r2SCAN on HSE06 geometries run on diamond cubic Si, substitutional gold complexed with substitutional carbon (Au_Si–C_Si), charge 0, spin 1/2, about Cs symmetry, nucleus: Si with 3 Si at 2.34 to 2.40 Å and 1 Au at 2.47 Å, 3.75 Å from the atom with the most spin, mean of 2 alike finished: integrated spin magnetization in the atom's Voronoi volume = 0.063 electrons